formula & case & functional & remark & initial-state O 1s binding-energy shift (relative to its element's mean in the defect-free film) [eV] & initial-state O 1s binding-energy shift (relative to the same atom without the defect) [eV] \\
\hline
melt-quenched amorphous InGaZnO$_4$ (quench rate 3 K/ps) & O atom (bonded to 1 In and 2 Ga; 2.59 Å from the defect) at interstitial H (charge +1; as a hydroxyl; nearest metals Zn at 2.3 Å, Ga at 2.4 Å, In at 2.5 Å, In at 2.8 Å and Zn at 3.0 Å) & r2SCAN & not checked against measurements; a learned potential made the glass; includes a lasting rearrangement of the glass; without the cell's charged background, about 0.2 eV higher per unit of positive charge; with the core hole its sign may differ & 0.00 & -0.07 \\